Simulation summary

- orthorhombic ScGaN2(010) surface (Pmmn), 9.0 Å slab: DFT-LDA ionization potential (IP) 4.6 eV
- Zr2N2S (P63/mmc), (11-20) surface, 7.1 Å film: DFT-LDA ionization potential (IP) 5.9 eV
- trigonal In2GaAsSb2(11-20) surface (P3m1), 8.8 Å slab: DFT (PBEsol) ionization potential (IP) 4.7 eV
- trigonal AuInTe2(11-20) surface (P3m1), 4.6 Å slab: DFT (PBE) ionization potential (IP) 5.4 eV
- WS2, free-standing 2D crystal: DFT-LDA ionization potential (IP) 6.1 eV
- tetragonal BaZn2As2(101) surface, 7.8 Å slab: DFT (r2SCAN) ionization potential (IP) 4.7 eV
- beta-Ga2O3(110) surface (C2/m), 6.0 Å slab: PBE+D3(BJ) ionization potential (IP) 7.2 eV
- rhombohedral ScGaMgO4(11-20) surface (R3m), 6.7 Å slab: DFT (PBE) ionization potential (IP) 5.9 eV
- orthorhombic Si2CGe(100) surface (Pmn21), 8.6 Å slab: RPBE ionization potential (IP) 4.7 eV
- rhombohedral BeGeAs2(11-20) surface (R3m), 7.6 Å slab: rev-vdW-DF2 ionization potential (IP) 5.1 eV
- orthorhombic MgSiN2(010) surface, 9.7 Å slab: DFT (PBEsol) ionization potential (IP) 5.5 eV
- wurtzite CdO(11-20) surface (P63mc), 3.6 Å slab: DFT-LDA ionization potential (IP) 6.0 eV